Mo2N (space group I41/amd, no. 141), random distribution of Si on the Mo sublattice, 6.2 per 100 lattice sites, or 9% of the Mo sites, atoms at rest, averaged over directions by r2SCAN + Kubo-Greenwood on PBEsol geometries (remark: not checked against measurements; the perfect host distorts too; even the perfect host changes shape in PBEsol, so it may not keep this structure; a cell changed shape, which a film might not allow) → electrical resistivity in the T → 0 limit 112 μΩ-cm, residual electrical resistivity normalized by defect concentration 18 μΩ cm per % of sites
N_O defect in amorphous In2O3, at an O site originally bonded to In at 2.09 Å, In at 2.14 Å, In at 2.17 Å, Fermi level at the conduction band minimum, against ½N2 and ½O2 by HSE06 (relaxed in HSE06) (remark: a learned potential made the glass; not checked against measurements, and a related check on crystals missed; one site in one model) → E_form, charge state +1 4.17 eV, E_form, charge state 0 4.38 eV
unsupported (011) nanosheet comprising 3 cationic layers of orthorhombic Pca21-HfO2, polar axis c, bare, faces named by its polarization as cut by r2SCAN+rVV10 (remark: not checked against measurements; the film left that phase as it relaxed, and what it became depends on the search) → half the slab's total excess 2D stress along the 5.22 Å lattice vector (tensile positive) 0.52 N/m, surface excess stress per side of the slab, at right angles to the 5.22 Å cell axis (negative if compressive) 4.27 N/m, absolute excess shear stress per surface along the 5.22 Å lattice vector 0.49 N/m
first TS of Sn-O cleavage (SnO2 cluster model Sn(OH)2F-OSn(OH)3, etchant HF with H3O⁺, aqueous), 3 further explicit waters, etchant at 1 mol/L, its parts already together, a path on which the metal first binds the new group; at this point: Sn-F forms and 2 H transfers by ωB97M-V/SMD//B3LYP-D4 (remark: the vibrations don't confirm a saddle) → Sn-O WBO (bond to leaving group) 0.38, intrinsic atomic orbital (IAO) charge on the Sn center 2.03 e, IAO atomic charge on the departing O atom -0.84 e, Wiberg index for the partially formed Sn-F bond 0.03
Al5W (space group P6322, no. 182), substitutional W on the Al sublattice paired with a single Al vacancy by DFT (PBEsol) (remark: not checked against measurements) → pairing energy for Al vacancy and W on Al's site (positive means attraction) 0.23 eV
polar orthorhombic (Pca21) HfO2 with Sr on 3.12% of the cation sites and compensating vacancies on 1.56% of the O sites, (111) film at +2% biaxial strain, one quasi-random Hf31SrO63 cell, single domain, axis 1 the long one and 3 along the polarization as counted from fluorite by r2SCAN+rVV10 (remark: not checked against measurements) → elastic constant C11 308 GPa, elastic constant C22 374 GPa, elastic constant C33 375 GPa, elastic constant C23 113 GPa, elastic constant C13 83 GPa, elastic constant C12 112 GPa
ZrO2 in the monoclinic P21/c phase with cation-site fractions of 12.5% La and 6.25% Ce and a compensating O-site vacancy fraction of 3.12%, stress-free, one quasi-random Zr26La4Ce2O62 cell by DFT (PBEsol) (remark: not checked against measurements) → min(a_pc, b_pc, c_pc) 5.226 Å, length of the middle pseudocubic axis 5.274 Å, longest cell edge in the pseudocubic setting 5.360 Å
CH3C(O)CHCCH2 adsorbed on Si-terminated IrSi(011) (axes b < a < c) by rev-vdW-DF2 → zero-point energy change on adsorption (ΔZPE) 0.07 eV, q_ads (Bader) -1.46 e, Δφ on adsorption at 1.57 nm² per adsorbate -0.28 eV, highest adsorbate normal-mode frequency (harmonic approximation) 3044 cm^-1
amorphous SiO2 with 4.1×10¹⁴ OH/cm², reaction Ru(tmm)(CO)3 → Ru(tmm)(CO)2* + CO (Ru(tmm)(CO)3 = tricarbonyl(trimethylenemethane)ruthenium) at a full inhibitor layer of methanesulfonic acid (bound by MeSO3H + OH* → CH3SO3* + H2O; 3.4 per nm²), 1.45 nm² cell, gas at 10 Pa by transition-state theory on r2SCAN+rVV10 (remark: not checked against measurements; from a constrained structure, not a true saddle; one patch of a glass that a learned potential made; the constraint may raise the top; the slab has a lower form; with estimated vibrations) → log10 of the site-normalised net rate (s⁻¹) at 150 °C, parallel reactions not considered -32.8, log10 of the site-normalised net rate (s⁻¹) at 250 °C, parallel reactions not considered -26.9, log10 of the site-normalised net rate (s⁻¹) at 350 °C, parallel reactions not considered -22.8
AlN, Be-for-Al substitution paired with a C-for-N substitution (BeAl–CN), charge 0, C3v symmetry by HSE06 at r2SCAN's lattice → average Be–N bond length over 3 bonds to the defect Be 1.716 Å, average C–Al bond length over 3 bonds to the defect C 1.938 Å
CF2CO on Ru(0001) by detailed balance with unit sticking on optB88-vdW//rev-vdW-DF2 (remark: the same calculation in rev-vdW-DF2 missed its lab check on binding energies) → log10(k_d/s⁻¹) for desorption at 200 °C -15.4, log10(k_d/s⁻¹) for desorption at 300 °C -9.5, log10(k_d/s⁻¹) for desorption at 400 °C -5.4
gas-phase dissociative electron attachment e⁻ + GeMeBr → GeBr⁻ + CH3 by CCSD(T)//ωB97X-D3(BJ) (remark: not checked against measurements) → thermochemical reaction threshold ΔE(0 K) 1.28 eV
monoclinic P21/c ZrO2 with 18.8% cation-site Lu doping and 4.69% of O sites vacant for charge compensation, stress-free, one quasi-random Zr26Lu6O61 cell by DFT (PBEsol) (remark: not checked against measurements; the polar phase is strongly distorted; the monoclinic phase is strongly distorted) → ΔE vs. Pca2_1 -30.8 meV per formula unit
Pd5HgSe (space group P4/mmm), r2SCAN structure by r2SCAN + spin-orbit coupling + Boltzmann transport with a constant relaxation time (remark: the same calculation in r2SCAN missed its lab check on Hall coefficients for a constant mean free path; a component's sign depends on the scattering that is assumed) → ordinary R_H (B ∥ a, B → 0, 295 K) 4.54 ×10⁻¹⁰ m³/C, ordinary Hall resistivity per unit field ρ_H/B at 295 K for weak B along c (negative for electron-like conduction) 0.800 ×10⁻¹⁰ m³/C, direction-averaged ordinary low-field Hall coefficient R_H at 295 K (negative for electrons) 3.29 ×10⁻¹⁰ m³/C
process e⁻ + ZnCl(NSi2H6) → ZnCl + NSi2H6⁻ (dissociative attachment, gas phase) by PBE0-D3(BJ)//ωB97X-D3(BJ) (remark: not checked against measurements) → thermochemical reaction threshold ΔE(0 K) 0.86 eV
zinc blende AlP, Na-for-Al substitution (NaAl), charge -2 by r2SCAN meta-GGA → sodium–phosphorus distance for the 4 closest phosphorus neighbors 2.59 Å, longitudinal force constant Φ_L(Na–P) for the 4 P atoms nearest to Na 3.9 eV/Å²